First-principles data

formula	space group	system	functional	remark	result
C-type aluminium metaphosphate	Cc	-	DFT (r2SCAN)	-	static ε_r 5.5
R-116	C2/m	-	BSE on r2SCAN	-	carbon K-edge XANES linear dichroic signal 25.40 Mb; redshift of the first carbon K-edge peak from the conduction band onset by the Bethe-Salpeter equation 6.9 eV
ZrTi2Ni (110) surface	Cmcm	non-spin-polarized	DFT (r2SCAN)	-	E_vac − E_F 3.62 eV
TaMn3Ni12	P4/mmm	-	DFT (r2SCAN)	the magnetic order is undecided	net magnetic moment μ 1.02 μB/atom
CsBa2Ta3O10	P4/mmm	-	r2SCANh	-	net magnetic moment μ 0.00 μB/atom
AgCd2BS4	Pmn21	-	an optimally tuned hybrid (PBE-based)	-	optimally tuned α_SR 27.2 %; spread of the Wannier function used for tuning 2.59 Å²
LiCrMo2O8	P-1	-	r2SCAN+U, with HSE06's ε∞	-	static ε_r 9.0
BiSc3Te2	Cmcm	spin-orbit: if heavy	Ziman's formula (on r2SCAN's electron-phonon coupling, with PBEsol's spin-orbit correction)	-	temperature coefficient of the phonon-limited resistivity at 300 K (r2SCAN, with any spin-orbit correction) 0.364 % per K
stannite-type Cu2CdSiTe4	-	-	hybrid DFT (HSE06)	-	optical birefringence at a wavelength of 248 nm based on the HSE06 electronic structure 0.305; index of refraction at λ = 248 nm (HSE06) 2.63
InSbSe3	P21/m	-	perturbation theory for the dielectric response (r2SCAN)	-	high-frequency dielectric constant ε_∞ used in the polaron model 13.79
AuSbAs	P213	-	DFT (r2SCAN)	-	cell volume per atom 22.9 Å3/atom
Ca2Ru2O7	Fd-3m	(311) surface	DFT (r2SCAN)	may be polar	surface energy σ 1.49 J m⁻²
MgHg2Se3	Imm2	-	DFT (r2SCAN)	-	r2SCAN λ_ep at a hole doping of 0.1 h⁺/atom 0.31; logarithmic average phonon frequency ω_log at 0.1 holes per atom in r2SCAN 5.6 meV; r2SCAN superconducting transition temperature from anisotropic theory with 0.1 holes per atom 0.0 K; superconducting T_c at 0.1 holes/atom (r2SCAN) 0.0 K
BaPtSi	P213	-	DFT (r2SCAN)	-	density 8.05 g cm⁻³; energy relative to competing phases -172 meV atom⁻¹; cohesive energy (E_coh) 5.20 eV atom⁻¹; density of states at the Fermi level 0.20 per eV per atom
GdV2O4	I41/amd	-	Boltzmann equation in r2SCAN	-	mean relative phonon linewidth at 300 K (r2SCAN) 1.4 %
GaAl2P3	Cc	(33-1) surface	r2SCAN+rVV10	-	surface energy σ 1.13 J m⁻²